{"formula": "Au2TcBr6", "sg": "C2/c", "xc": "r2SCAN+rVV10", "largest spin moment within a sphere [μB]": 1.97}